## Ta3Fe (space group P4/mmm)
r²SCAN results
mean Bader atomic volume of tantalum: 16.8 Å3
mean Bader atomic volume of iron: 14.8 Å3

## V₂RuTe₆ (space group No. 15)
r2SCAN+rVV10 results
mean Bader atomic volume of ruthenium: 17.4 Å3
mean Bader atomic volume of vanadium: 11.7 Å3
mean Bader atomic volume of tellurium: 36.1 Å3

## Y4Bi3Te (space group I4/mmm)
r2SCAN+rVV10 results
mean Bader atomic volume of yttrium: 17.4 Å3
mean Bader atomic volume of bismuth: 44.4 Å3
mean Bader atomic volume of tellurium: 42.0 Å3

## C₃₀H₃₂N₂O₈ (space group No. 2)
r2SCAN+rVV10 results
mean Bader atomic volume of carbon: 9.3 Å3
mean Bader atomic volume of hydrogen: 6.3 Å3
mean Bader atomic volume of oxygen: 14.8 Å3
mean Bader atomic volume of nitrogen: 13.8 Å3

## Al₄Au₈Ca (space group No. 139)
r²SCAN results
mean Bader atomic volume of calcium: 12.8 Å3
mean Bader atomic volume of gold: 23.8 Å3
mean Bader atomic volume of aluminum: 6.8 Å3

## InZnPt₂ (space group No. 139)
r²SCAN results
mean Bader atomic volume of platinum: 19.3 Å3
mean Bader atomic volume of zinc: 11.1 Å3
mean Bader atomic volume of indium: 13.8 Å3

## HgAg₂SiTeS₃ (space group No. 8)
r2SCAN+rVV10 results
mean Bader atomic volume of silver: 21.4 Å3
mean Bader atomic volume of mercury: 25.7 Å3
mean Bader atomic volume of silicon: 8.0 Å3
mean Bader atomic volume of tellurium: 35.1 Å3
mean Bader atomic volume of sulfur: 26.1 Å3

## C18H18Cl2N2 (space group P21/c)
r2SCAN+rVV10 results
mean Bader atomic volume of carbon: 9.8 Å3
mean Bader atomic volume of hydrogen: 6.6 Å3
mean Bader atomic volume of nitrogen: 15.3 Å3
mean Bader atomic volume of chlorine: 31.3 Å3

## C₁₁H₁₆N₆O₆ (space group No. 2)
r2SCAN+rVV10 results
mean Bader atomic volume of carbon: 7.9 Å3
mean Bader atomic volume of hydrogen: 3.2 Å3
mean Bader atomic volume of oxygen: 17.9 Å3
mean Bader atomic volume of nitrogen: 15.6 Å3

## GdVO₈Se₂ (space group No. 11)
r²SCAN results
mean Bader atomic volume of gadolinium: 14.0 Å3
mean Bader atomic volume of vanadium: 6.7 Å3
mean Bader atomic volume of selenium: 14.4 Å3
mean Bader atomic volume of oxygen: 13.8 Å3

## VP4O12 (space group P21)
r2SCAN+U results
mean Bader atomic volume of vanadium: 6.8 Å3
mean Bader atomic volume of phosphorus: 2.9 Å3
mean Bader atomic volume of oxygen: 16.4 Å3

## AlZn₇ (space group No. 187)
r²SCAN results
mean Bader atomic volume of zinc: 15.2 Å3
mean Bader atomic volume of aluminum: 11.8 Å3